First-principles data

Q: What does DD-RSH-CAM give for P replacing Si in barium tetragermanate-type BaO<sub>9</sub>Si<sub>4</sub> (P321) (site 6g at 0.15 0.66 0.41)?
A: The transition level ε(+/−) measured from the VBM is 6.80 eV and the transition level ε(+/−) measured down from the CBM is 1.91 eV.

Task: estimate the DD-RSH-CAM result for Nb on Sn's site in BiSnSbO6 (P312).
Answer: transition level ε(+/0) measured from the VBM 3.11 eV and transition level ε(+/0) measured down from the CBM 1.10 eV

Task: estimate the r2SCAN+rVV10 with HSE06 band edges result for Al replacing Zn in As<sub>3</sub>GeInZn (Cm) (remark: further charges may be stable).
Answer: transition level ε(+/0) measured from the VBM 0.30 eV and transition level ε(+/0) measured down from the CBM 0.00 eV

Q: What does hybrid DFT (HSE06) give for Sb replacing Ge in BaGa<sub>2</sub>Ge<sub>2</sub>O<sub>8</sub> (P2<sub>1</sub>/c) (site 4e at 0.44 0.7 0.07) (remark: further charges may be stable)?
A: The transition level ε(+/−) measured from the VBM is 3.72 eV and the transition level ε(+/−) measured down from the CBM is 1.60 eV.